DFT results

| compound | symmetry | system | functional | remark | emission linewidth at 300 K for electron capture by the 0 charge state [eV] |
|---|---|---|---|---|---|
| MgZn3Se4 | #215 | substitutional Na impurity at the Mg site (NaMg), alloy with ordered site occupancies | DD-RSH-CAM | not converged with the cell's size; a lower state may be missing; a charge may not be stable; this method missed its lab check on levels | 0.38 |